With r²SCAN+rVV10, we obtain for AuSb3Se3 (space group P2_1/m) a plasma energy ħω_p of 5.05 eV, a root mean square (RMS) electron velocity on the Fermi surface of 9.01 ×10⁵ m/s, an electrical resistivity times electron MFP of 18.6 ×10⁻¹⁶ Ω m², a min. plasma freq. of 4.17 eV, a largest intraband plasma frequency of 5.45 eV and a ρ × λ (best axis) of 16.1 ×10⁻¹⁶ Ω m².
With r2SCAN, we obtain for Ca5(HAsO4)2(AsO4)2·4H2O (space group C2/c) an average volume of calcium atoms by Bader partitioning of 12.1 Å3, an average volume of hydrogen atoms by Bader partitioning of 1.8 Å3, an average volume of arsenic atoms by Bader partitioning of 8.0 Å3 and an average volume of oxygen atoms by Bader partitioning of 17.5 Å3.
Calculations on CdGd2S4 (space group Fd-3m) with r²SCAN+rVV10 yield a CBM effective mass of 0.28 mₑ.
With r²SCAN+U, we obtain for Cu3NiO9P2 (space group P2_1/c) a nearest-neighbour P–O distance of 1.51 Å, a nearest-neighbour Cu–O distance of 1.89 Å and a nearest-neighbour Ni–O distance of 2.01 Å.
Calculations on Al2Cu3Mg2 (space group R-3m) with r2SCAN yield a nearest-neighbour Cu–Al distance of 2.50 Å and a nearest-neighbour Mg–Cu distance of 2.67 Å.
With r2SCAN, we obtain for Pd2RhY8 (space group C2/m) (remark: metallic, and in good metals electrons carry most of the heat) a Pugh's ratio B/G of 2.84, a compressional wave velocity of 3.84 km s⁻¹, a transverse elastic wave velocity vt of 1.88 km s⁻¹, an average speed of sound of 2.11 km s⁻¹, a Debye temp. of 212 K and a minimum lattice thermal conductivity of 0.48 W/m·K.
Calculations on Ga8Zn3Sr3 (space group C2/m) with r2SCAN yield an optical absorption per unit volume of a small spherical particle in water between 400 and 700 nm of 14 μm²/μm³ and an optical absorption per unit volume of a small spherical particle in water between 700 and 1350 nm of 3.8 μm²/μm³.
With r²SCAN+rVV10, we obtain for Mn2CrTe6 (space group P-31m) a bulk elastic modulus of 35 GPa.
Calculations on Rh2La3Ca2 (space group C2/m) with r2SCAN yield a nearest-neighbour La–Rh distance of 2.85 Å and a nearest-neighbour Ca–Rh distance of 3.06 Å.
With r2SCAN, we obtain for SnPd14Mg (space group P4/mmm) an average interband ε₂ between 800 and 2500 nm of 49.
With r2SCAN, we obtain for Sc6CoPt5 (space group Cmmm) a density of states at the Fermi level of 0.43 per eV per atom.
With r²SCAN+rVV10, we obtain for EuLaSe2 (space group R-3m) a total magnetic moment per atom of 0.0 Bohr magnetons per atom.